First-principles data

Formula & Space group & Theory & Result \\
\hline
RbCrSn₂Cl₈ & P1̄ & r2SCAN+U+rVV10 & number of 4p electrons per rubidium atom in filled states 6.0; band center ε_4p − E_VBM of occupied Rb states -9.52 eV; number of 3d electrons per chromium atom in filled states 4.5; band center ε_3d − E_VBM of occupied Cr states -2.79 eV; number of 5s electrons per tin atom in filled states 1.9; band center ε_5s − E_VBM of occupied Sn states -4.35 eV \\
CuNbSe₂ & P6₃mc & r²SCAN & number of 3d electrons per copper atom in filled states 9.7; DOS-weighted average of E − E_F over occupied Cu 3d states -3.47 eV; number of 4d electrons per niobium atom in filled states 4.3; DOS-weighted average of E − E_F over occupied Nb 4d states -3.52 eV; number of 4p electrons per selenium atom in filled states 4.5; DOS-weighted average of E − E_F over occupied Se 4p states -5.13 eV \\
Fr₂RaNb₂O₇ & C2/m & r²SCAN & number of 4d electrons per niobium atom in filled states 2.6; band center ε_4d − E_VBM of occupied Nb states -3.19 eV; number of 2p electrons per oxygen atom in filled states 5.0; band center ε_2p − E_VBM of occupied O states -1.89 eV \\
K₂AuSbCl₆ & P1 & r2SCAN+rVV10 & number of 3p electrons per potassium atom in filled states 6.0; band center ε_3p − E_VBM of occupied K states -12.64 eV; number of 5d electrons per gold atom in filled states 9.6; band center ε_5d − E_VBM of occupied Au states -2.08 eV; number of 5s electrons per antimony atom in filled states 1.9; band center ε_5s − E_VBM of occupied Sb states -7.30 eV \\